First-principles data

* amorphous gallium zinc oxide with an atomic Ga:Zn ratio of 1:1, O atom (neighbours Ga at 1.80 Å (which has 4 O), Ga at 1.89 Å (5 O), Zn at 1.99 Å (5 O); 2.7 Å from the defect) at interstitial H (charge -1; as H on metal; nearest metals Ga at 1.6 Å, Ga at 2.5 Å, Zn at 2.7 Å, Ga at 2.8 Å and Zn at 3.0 Å): r2SCAN (remark: not checked against measurements; a learned potential made the glass; usually not the lowest form at this charge; includes a lasting rearrangement of the glass; without the cell's charged background, about 0.2 eV higher per unit of positive charge; with the core hole its sign may differ) initial-state O 1s core-level shift (CLS) from the mean O binding energy in the defect-free film -0.80 eV, initial-state O 1s core-level shift (CLS) from the same atom's binding energy in the pristine structure -1.07 eV
* non-crystalline In–Ga–Zn oxide with [In]:[Ga]:[Zn] = 1:3:2, O atom (bonded to 1 In and 2 Ga; to 1 In, 2 Ga and 1 Zn without the defect; 2.08 Å from the defect) at an O vacancy (charge +2; the missing O was bonded to 3 Ga and 1 Zn; nearest metals Ga at 2.1 Å, Ga at 2.3 Å, Ga at 2.3 Å, Zn at 2.4 Å and Ga at 3.0 Å): r2SCAN (remark: not checked against measurements; a learned potential made the glass; without the cell's charged background, about 0.2 eV higher per unit of positive charge; with the core hole its sign may differ) initial-state O 1s core-level shift (CLS) from the mean O binding energy in the defect-free film 1.23 eV, initial-state O 1s core-level shift (CLS) from the same atom's binding energy in the pristine structure 0.60 eV
* amorphous Ga₂O₃, O atom (bonded to 3 Ga; 3.95 Å from the defect) at an O vacancy (charge 0; the missing O was bonded to 3 Ga; nearest metals Ga at 1.4 Å, Ga at 1.7 Å, Ga at 2.3 Å, Ga at 3.0 Å and Ga at 3.6 Å): r2SCAN (remark: not checked against measurements; a learned potential made the glass; with the core hole its sign may differ) initial-state O 1s core-level shift (CLS) from the mean O binding energy in the defect-free film 0.38 eV, initial-state O 1s core-level shift (CLS) from the same atom's binding energy in the pristine structure 0.00 eV
* non-crystalline In–Ga–Zn oxide with [In]:[Ga]:[Zn] = 1:3:6, O atom (bonded to 1 In, 1 Ga and 2 Zn; 2.75 Å from the defect) at an O vacancy holding one H (charge -1; as H on metal; the missing O was bonded to 1 In, 1 Ga and 2 Zn; nearest metals Zn at 1.5 Å, Ga at 1.7 Å, Zn at 2.0 Å, In at 2.6 Å and Ga at 3.5 Å): r2SCAN (remark: not checked against measurements; a learned potential made the glass; metals trap two of the electrons, and in HSE06 such forms are almost never as stable as charge +1; without the cell's charged background, about 0.2 eV higher per unit of positive charge; with the core hole its sign may differ) initial-state O 1s core-level shift (CLS) from the mean O binding energy in the defect-free film -0.24 eV, initial-state O 1s core-level shift (CLS) from the same atom's binding energy in the pristine structure -0.24 eV
* amorphous In-Ga oxide (In:Ga = 2:1), O atom (bonded to 2 In and 1 Ga; 3.26 Å from the defect) at an O vacancy holding one H (charge -1; as H on metal; the missing O was bonded to 1 In and 2 Ga; nearest metals In at 1.5 Å, Ga at 2.1 Å, Ga at 2.1 Å, In at 3.2 Å and Ga at 3.4 Å): r2SCAN (remark: not checked against measurements; a learned potential made the glass; the structure isn't a minimum in HSE06; it may ionize in a larger cell; metals trap two of the electrons, and in HSE06 such forms are almost never as stable as charge +1; without the cell's charged background, about 0.2 eV higher per unit of positive charge; with the core hole its sign may differ) initial-state O 1s core-level shift (CLS) from the mean O binding energy in the defect-free film -0.07 eV, initial-state O 1s core-level shift (CLS) from the same atom's binding energy in the pristine structure -0.24 eV
* non-crystalline In–Ga–Zn oxide with [In]:[Ga]:[Zn] = 2:3:1, O atom (bonded to 3 In; 3.01 Å from the defect) at an O vacancy holding one H (charge -1; as H on metal; the missing O was bonded to 1 In, 2 Ga and 1 Zn; nearest metals Ga at 1.6 Å, Ga at 1.8 Å, Zn at 2.5 Å, In at 2.8 Å and Ga at 3.3 Å): r2SCAN (remark: not checked against measurements; a learned potential made the glass; metals trap two of the electrons, and in HSE06 such forms are almost never as stable as charge +1; without the cell's charged background, about 0.2 eV higher per unit of positive charge; with the core hole its sign may differ) initial-state O 1s core-level shift (CLS) from the mean O binding energy in the defect-free film -0.29 eV, initial-state O 1s core-level shift (CLS) from the same atom's binding energy in the pristine structure 0.12 eV
* amorphous In-Zn oxide (In:Zn = 2:1), O atom (bonded to 3 In and 1 Zn; 2.76 Å from the defect) at an O vacancy holding one H (charge -1; as H on metal; the missing O was bonded to 4 In; nearest metals In at 1.7 Å, In at 2.4 Å, In at 2.5 Å, In at 2.5 Å and Zn at 2.8 Å): r2SCAN (remark: not checked against measurements; a learned potential made the glass; it may ionize in a larger cell; metals trap two of the electrons, and in HSE06 such forms are almost never as stable as charge +1; includes a lasting rearrangement of the glass; without the cell's charged background, about 0.2 eV higher per unit of positive charge; with the core hole its sign may differ) initial-state O 1s core-level shift (CLS) from the mean O binding energy in the defect-free film 0.21 eV, initial-state O 1s core-level shift (CLS) from the same atom's binding energy in the pristine structure 0.46 eV
* non-crystalline In–Ga–Zn oxide with [In]:[Ga]:[Zn] = 3:2:1, O atom (bonded to 1 In, 1 Ga and 1 Zn; 3.02 Å from the defect) at interstitial H (charge +1; as a hydroxyl; nearest metals Ga at 2.4 Å, Ga at 2.6 Å, Ga at 2.6 Å, In at 2.6 Å and In at 2.9 Å): r2SCAN (remark: not checked against measurements; a learned potential made the glass; without the cell's charged background, about 0.2 eV higher per unit of positive charge; with the core hole its sign may differ) initial-state O 1s core-level shift (CLS) from the mean O binding energy in the defect-free film -0.03 eV, initial-state O 1s core-level shift (CLS) from the same atom's binding energy in the pristine structure 0.15 eV
* non-crystalline In–Ga–Zn oxide with [In]:[Ga]:[Zn] = 3:1:2, O atom (bonded to 1 In and 2 Ga; 2.75 Å from the defect) at an O vacancy holding two H (charge 0; as two H on metals; the missing O was bonded to 4 In; nearest metals In at 2.1 Å, In at 2.2 Å, In at 2.5 Å, In at 2.5 Å and Ga at 3.6 Å): r2SCAN (remark: not checked against measurements; a learned potential made the glass; with the core hole its sign may differ) initial-state O 1s core-level shift (CLS) from the mean O binding energy in the defect-free film 0.48 eV, initial-state O 1s core-level shift (CLS) from the same atom's binding energy in the pristine structure 0.36 eV
* amorphous In-Ga-Zn oxide (In:Ga:Zn = 10:1:1), O atom (bonded to 3 In; 3.15 Å from the defect) at an O vacancy (charge +2; the missing O was bonded to 3 In and 1 Ga; nearest metals Ga at 2.0 Å, In at 2.3 Å, In at 2.4 Å, In at 2.9 Å and In at 3.5 Å): r2SCAN (remark: not checked against measurements; a learned potential made the glass; includes a lasting rearrangement of the glass; without the cell's charged background, about 0.2 eV higher per unit of positive charge; with the core hole its sign may differ) initial-state O 1s core-level shift (CLS) from the mean O binding energy in the defect-free film -0.07 eV, initial-state O 1s core-level shift (CLS) from the same atom's binding energy in the pristine structure -0.15 eV
* amorphous In-Ga oxide (In:Ga = 1:1), O atom (bonded to 1 In and 2 Ga; 3.36 Å from the defect) at interstitial H (charge +1; as a hydroxyl; nearest metals Ga at 2.5 Å, In at 2.7 Å, In at 2.7 Å, Ga at 2.8 Å and In at 3.1 Å): r2SCAN (remark: not checked against measurements; a learned potential made the glass; without the cell's charged background, about 0.2 eV higher per unit of positive charge; with the core hole its sign may differ) initial-state O 1s core-level shift (CLS) from the mean O binding energy in the defect-free film -0.02 eV, initial-state O 1s core-level shift (CLS) from the same atom's binding energy in the pristine structure 0.01 eV
* amorphous indium gallium oxide with an atomic In:Ga ratio of 1:2, O atom (bonded to 2 Ga; 3.90 Å from the defect) at an O vacancy (charge +2; the missing O was bonded to 1 In and 2 Ga; nearest metals Ga at 2.0 Å, Ga at 2.1 Å, In at 2.2 Å, Ga at 3.3 Å and Ga at 3.5 Å): r2SCAN (remark: not checked against measurements; a learned potential made the glass; without the cell's charged background, about 0.2 eV higher per unit of positive charge; with the core hole its sign may differ) initial-state O 1s core-level shift (CLS) from the mean O binding energy in the defect-free film -1.14 eV, initial-state O 1s core-level shift (CLS) from the same atom's binding energy in the pristine structure 0.04 eV
* amorphous In-Ga oxide (In:Ga = 1:5), O atom (bonded to 1 In and 2 Ga; 3.03 Å from the defect) at an O vacancy holding one H (charge -1; as H on metal; the missing O was bonded to 1 In and 2 Ga; nearest metals Ga at 1.8 Å, In at 2.1 Å, Ga at 2.1 Å, Ga at 3.4 Å and Ga at 3.6 Å): r2SCAN (remark: not checked against measurements; a learned potential made the glass; metals trap two of the electrons, and in HSE06 such forms are almost never as stable as charge +1; without the cell's charged background, about 0.2 eV higher per unit of positive charge; with the core hole its sign may differ) initial-state O 1s core-level shift (CLS) from the mean O binding energy in the defect-free film -0.03 eV, initial-state O 1s core-level shift (CLS) from the same atom's binding energy in the pristine structure -0.10 eV
* amorphous In₂O₃, O atom (bonded to 3 In; 3.32 Å from the defect) at an O vacancy (charge +2; the missing O was bonded to 3 In; nearest metals In at 2.3 Å, In at 2.4 Å, In at 3.3 Å, In at 3.4 Å and In at 4.0 Å): r2SCAN (remark: not checked against measurements; a learned potential made the glass; includes a lasting rearrangement of the glass; without the cell's charged background, about 0.2 eV higher per unit of positive charge; with the core hole its sign may differ) initial-state O 1s core-level shift (CLS) from the mean O binding energy in the defect-free film -0.65 eV, initial-state O 1s core-level shift (CLS) from the same atom's binding energy in the pristine structure -0.19 eV
* amorphous gallium zinc oxide with an atomic Ga:Zn ratio of 1:5, O atom (bonded to 4 Zn; to 5 Zn without the defect; 3.06 Å from the defect) at interstitial H (charge -1; as a hydroxyl; nearest metals Zn at 2.5 Å, Zn at 2.6 Å, Zn at 2.7 Å, Zn at 2.8 Å and Zn at 2.9 Å): r2SCAN (remark: not checked against measurements; a learned potential made the glass; metals trap two of the electrons, and in HSE06 such forms are almost never as stable as charge +1; includes a lasting rearrangement of the glass; without the cell's charged background, about 0.2 eV higher per unit of positive charge; with the core hole its sign may differ) initial-state O 1s core-level shift (CLS) from the mean O binding energy in the defect-free film 0.33 eV, initial-state O 1s core-level shift (CLS) from the same atom's binding energy in the pristine structure 0.15 eV
* non-crystalline In–Ga–Zn oxide with [In]:[Ga]:[Zn] = 2:1:2, O atom (bonded to 1 In, 1 Ga and 1 Zn; 3.23 Å from the defect) at interstitial H (charge +1; as a hydroxyl; nearest metals Ga at 2.5 Å, Ga at 2.5 Å, Zn at 2.6 Å, In at 2.7 Å and In at 2.7 Å): r2SCAN (remark: not checked against measurements; a learned potential made the glass; includes a lasting rearrangement of the glass; without the cell's charged background, about 0.2 eV higher per unit of positive charge; with the core hole its sign may differ) initial-state O 1s core-level shift (CLS) from the mean O binding energy in the defect-free film -0.30 eV, initial-state O 1s core-level shift (CLS) from the same atom's binding energy in the pristine structure -0.03 eV
* amorphous gallium zinc oxide with an atomic Ga:Zn ratio of 5:1, O atom (bonded to 2 Ga and 1 Zn; 3.15 Å from the defect) at interstitial H (charge +1; as a hydroxyl; nearest metals Ga at 2.3 Å, Zn at 2.4 Å, Zn at 2.8 Å, Ga at 3.0 Å and Ga at 3.3 Å): r2SCAN (remark: not checked against measurements; a learned potential made the glass; without the cell's charged background, about 0.2 eV higher per unit of positive charge; with the core hole its sign may differ) initial-state O 1s core-level shift (CLS) from the mean O binding energy in the defect-free film 0.14 eV, initial-state O 1s core-level shift (CLS) from the same atom's binding energy in the pristine structure 0.24 eV
* non-crystalline In–Ga–Zn oxide with [In]:[Ga]:[Zn] = 1:1:4, O atom (neighbours Zn at 1.93 Å (which has 4 O), Zn at 2.04 Å (5 O), Zn at 2.05 Å (5 O), Zn at 2.14 Å (5 O); 2.7 Å from the defect) at interstitial H (charge -1; as H on metal; nearest metals Zn at 1.6 Å, Zn at 1.8 Å, Zn at 2.7 Å, Zn at 3.0 Å and Ga at 3.1 Å): r2SCAN (remark: not checked against measurements; a learned potential made the glass; usually not the lowest form at this charge; without the cell's charged background, about 0.2 eV higher per unit of positive charge; with the core hole its sign may differ) initial-state O 1s core-level shift (CLS) from the mean O binding energy in the defect-free film -0.86 eV, initial-state O 1s core-level shift (CLS) from the same atom's binding energy in the pristine structure -0.24 eV
* amorphous indium gallium oxide with an atomic In:Ga ratio of 3:1, O atom (bonded to 1 In and 2 Ga; 3.26 Å from the defect) at interstitial H (charge -1; as a hydroxyl; nearest metals Ga at 2.7 Å, Ga at 2.7 Å, In at 2.8 Å, In at 2.8 Å and Ga at 3.2 Å): r2SCAN (remark: not checked against measurements; a learned potential made the glass; metals trap two of the electrons, and in HSE06 such forms are almost never as stable as charge +1; includes a lasting rearrangement of the glass; without the cell's charged background, about 0.2 eV higher per unit of positive charge; with the core hole its sign may differ) initial-state O 1s core-level shift (CLS) from the mean O binding energy in the defect-free film 0.55 eV, initial-state O 1s core-level shift (CLS) from the same atom's binding energy in the pristine structure 0.12 eV
* amorphous gallium zinc oxide with an atomic Ga:Zn ratio of 2:1, O atom (bonded to 3 Ga; 3.33 Å from the defect) at interstitial H (charge +1; as a hydroxyl; nearest metals Ga at 2.3 Å, Ga at 2.5 Å, Ga at 2.5 Å, Ga at 2.7 Å and Zn at 2.8 Å): r2SCAN (remark: not checked against measurements; a learned potential made the glass; includes a lasting rearrangement of the glass; without the cell's charged background, about 0.2 eV higher per unit of positive charge; with the core hole its sign may differ) initial-state O 1s core-level shift (CLS) from the mean O binding energy in the defect-free film 0.90 eV, initial-state O 1s core-level shift (CLS) from the same atom's binding energy in the pristine structure 0.00 eV
* a-InGaZnO₄ (low density, 5.24 g/cc), O atom (bonded to 1 In and 2 Ga; 2.88 Å from the defect) at an O vacancy with one H 2.3 Å away (charge +1; as H on metal; the missing O was bonded to 1 In, 1 Ga and 1 Zn; the metals nearest to the vacant site are In at 2.1 Å, Zn at 2.4 Å, Ga at 3.3 Å, In at 3.5 Å and Zn at 3.7 Å): r2SCAN (remark: not checked against measurements; a learned potential made the glass; includes a lasting rearrangement of the glass; without the cell's charged background, about 0.2 eV higher per unit of positive charge; with the core hole its sign may differ) initial-state O 1s core-level shift (CLS) from the mean O binding energy in the defect-free film 0.44 eV, initial-state O 1s core-level shift (CLS) from the same atom's binding energy in the pristine structure 0.27 eV
* amorphous indium zinc oxide with an atomic In:Zn ratio of 5:1, O atom (bonded to 3 In; 3.46 Å from the defect) at interstitial H (charge -1; as a hydroxyl; nearest metals Zn at 2.3 Å, Zn at 2.6 Å, In at 2.7 Å, In at 2.7 Å and In at 3.0 Å): r2SCAN (remark: not checked against measurements; a learned potential made the glass; it may ionize in a larger cell; metals trap two of the electrons, and in HSE06 such forms are almost never as stable as charge +1; includes a lasting rearrangement of the glass; without the cell's charged background, about 0.2 eV higher per unit of positive charge; with the core hole its sign may differ) initial-state O 1s core-level shift (CLS) from the mean O binding energy in the defect-free film 0.11 eV, initial-state O 1s core-level shift (CLS) from the same atom's binding energy in the pristine structure 0.04 eV
* amorphous indium zinc oxide with an atomic In:Zn ratio of 1:2, O atom (bonded to 2 In and 2 Zn; 2.98 Å from the defect) at an O vacancy (charge +2; the missing O was bonded to 2 In and 2 Zn; nearest metals Zn at 2.2 Å, In at 2.5 Å, Zn at 2.6 Å, In at 2.6 Å and Zn at 3.3 Å): r2SCAN (remark: not checked against measurements; a learned potential made the glass; without the cell's charged background, about 0.2 eV higher per unit of positive charge; with the core hole its sign may differ) initial-state O 1s core-level shift (CLS) from the mean O binding energy in the defect-free film 0.48 eV, initial-state O 1s core-level shift (CLS) from the same atom's binding energy in the pristine structure 0.16 eV
* amorphous Ga-Zn oxide (Ga:Zn = 1:2), O atom (bonded to 1 Ga and 3 Zn; 2.64 Å from the defect) at an O vacancy holding one H (charge -1; as H on metal; the missing O was bonded to 1 Ga and 3 Zn; nearest metals Zn at 1.3 Å, Ga at 1.7 Å, Zn at 2.0 Å, Zn at 2.1 Å and Zn at 3.2 Å): r2SCAN (remark: not checked against measurements; a learned potential made the glass; it may ionize in a larger cell; metals trap two of the electrons, and in HSE06 such forms are almost never as stable as charge +1; without the cell's charged background, about 0.2 eV higher per unit of positive charge; with the core hole its sign may differ) initial-state O 1s core-level shift (CLS) from the mean O binding energy in the defect-free film 0.21 eV, initial-state O 1s core-level shift (CLS) from the same atom's binding energy in the pristine structure 0.03 eV
* amorphous indium zinc oxide with an atomic In:Zn ratio of 1:1, O atom (bonded to 1 In and 3 Zn; 2.94 Å from the defect) at an O vacancy holding one H (charge -1; as H on metal; the missing O was bonded to 3 In; nearest metals In at 2.1 Å, In at 2.2 Å, In at 2.3 Å, Zn at 3.1 Å and Zn at 3.2 Å): r2SCAN (remark: not checked against measurements; a learned potential made the glass; it may ionize in a larger cell; metals trap two of the electrons, and in HSE06 such forms are almost never as stable as charge +1; without the cell's charged background, about 0.2 eV higher per unit of positive charge; with the core hole its sign may differ) initial-state O 1s core-level shift (CLS) from the mean O binding energy in the defect-free film 0.50 eV, initial-state O 1s core-level shift (CLS) from the same atom's binding energy in the pristine structure -0.01 eV
* amorphous In-Ga-Zn oxide (In:Ga:Zn = 2:1:1), O atom (bonded to 2 In, 1 Ga and 1 Zn; 3.38 Å from the defect) at interstitial H (charge -1; as H on metal; nearest metals Ga at 1.6 Å, In at 2.6 Å, Ga at 2.7 Å, Zn at 2.7 Å and Ga at 2.8 Å): r2SCAN (remark: not checked against measurements; a learned potential made the glass; usually not the lowest form at this charge; without the cell's charged background, about 0.2 eV higher per unit of positive charge; with the core hole its sign may differ) initial-state O 1s core-level shift (CLS) from the mean O binding energy in the defect-free film 0.32 eV, initial-state O 1s core-level shift (CLS) from the same atom's binding energy in the pristine structure -0.12 eV
* non-crystalline In–Ga–Zn oxide with [In]:[Ga]:[Zn] = 1:2:1, O atom (bonded to 2 In, 1 Ga and 1 Zn; 2.98 Å from the defect) at interstitial H (charge -1; as a hydroxyl; nearest metals In at 2.6 Å, In at 2.6 Å, Ga at 2.7 Å, Ga at 2.8 Å and Ga at 3.0 Å): r2SCAN (remark: not checked against measurements; a learned potential made the glass; metals trap two of the electrons, and in HSE06 such forms are almost never as stable as charge +1; includes a lasting rearrangement of the glass; without the cell's charged background, about 0.2 eV higher per unit of positive charge; with the core hole its sign may differ) initial-state O 1s core-level shift (CLS) from the mean O binding energy in the defect-free film 0.02 eV, initial-state O 1s core-level shift (CLS) from the same atom's binding energy in the pristine structure 0.21 eV
* amorphous In-Zn oxide (In:Zn = 1:5), O atom (bonded to 4 Zn; 3.34 Å from the defect) at an O vacancy (charge 0; the missing O was bonded to 2 In and 2 Zn; nearest metals In at 1.7 Å, Zn at 1.9 Å, Zn at 2.1 Å, In at 2.9 Å and Zn at 3.2 Å): r2SCAN (remark: not checked against measurements; a learned potential made the glass; it may ionize in a larger cell; with the core hole its sign may differ) initial-state O 1s core-level shift (CLS) from the mean O binding energy in the defect-free film 0.09 eV, initial-state O 1s core-level shift (CLS) from the same atom's binding energy in the pristine structure -0.01 eV
* non-crystalline In–Ga–Zn oxide with [In]:[Ga]:[Zn] = 1:4:1, O atom (bonded to 1 In and 2 Ga; 3.28 Å from the defect) at an O vacancy (charge 0; the missing O was bonded to 2 Ga and 1 Zn; nearest metals Ga at 1.6 Å, Zn at 1.7 Å, Ga at 2.2 Å, Ga at 2.6 Å and In at 3.3 Å): r2SCAN (remark: not checked against measurements; a learned potential made the glass; with the core hole its sign may differ) initial-state O 1s core-level shift (CLS) from the mean O binding energy in the defect-free film -0.14 eV, initial-state O 1s core-level shift (CLS) from the same atom's binding energy in the pristine structure -0.08 eV
* non-crystalline In–Ga–Zn oxide with [In]:[Ga]:[Zn] = 3:1:1, O atom (bonded to 1 In, 1 Ga and 1 Zn; 2.40 Å from the defect) at an O vacancy holding two H (charge +2; as one H on metal and a hydroxyl; the missing O was bonded to 1 In and 2 Ga; nearest metals Ga at 1.9 Å, Ga at 2.2 Å, In at 2.8 Å, In at 3.4 Å and In at 3.5 Å): r2SCAN (remark: not checked against measurements; a learned potential made the glass; without the cell's charged background, about 0.2 eV higher per unit of positive charge; with the core hole its sign may differ) initial-state O 1s core-level shift (CLS) from the mean O binding energy in the defect-free film -0.47 eV, initial-state O 1s core-level shift (CLS) from the same atom's binding energy in the pristine structure 0.50 eV
* non-crystalline In–Ga–Zn oxide with [In]:[Ga]:[Zn] = 1:1:2, O atom (bonded to 1 In and 3 Zn; to 2 In and 2 Zn without the defect; 2.94 Å from the defect) at interstitial H (charge +1; as a hydroxyl; nearest metals Zn at 2.4 Å, Zn at 2.4 Å, Zn at 2.5 Å, In at 2.7 Å and Zn at 2.8 Å): r2SCAN (remark: not checked against measurements; a learned potential made the glass; includes a lasting rearrangement of the glass; without the cell's charged background, about 0.2 eV higher per unit of positive charge; with the core hole its sign may differ) initial-state O 1s core-level shift (CLS) from the mean O binding energy in the defect-free film -0.34 eV, initial-state O 1s core-level shift (CLS) from the same atom's binding energy in the pristine structure -0.15 eV
* amorphous indium zinc oxide with an atomic In:Zn ratio of 1:3, O atom (bonded to 4 Zn; 3.02 Å from the defect) at an O vacancy with one H 3.7 Å away (charge -1; as H on metal; the missing O was bonded to 4 Zn; the metals nearest to the vacant site are Zn at 1.3 Å, Zn at 1.7 Å, Zn at 1.7 Å, Zn at 2.8 Å and In at 3.3 Å): r2SCAN (remark: not checked against measurements; a learned potential made the glass; it may ionize in a larger cell; metals trap two of the electrons, and in HSE06 such forms are almost never as stable as charge +1; includes a lasting rearrangement of the glass; without the cell's charged background, about 0.2 eV higher per unit of positive charge; with the core hole its sign may differ) initial-state O 1s core-level shift (CLS) from the mean O binding energy in the defect-free film -0.16 eV, initial-state O 1s core-level shift (CLS) from the same atom's binding energy in the pristine structure -0.35 eV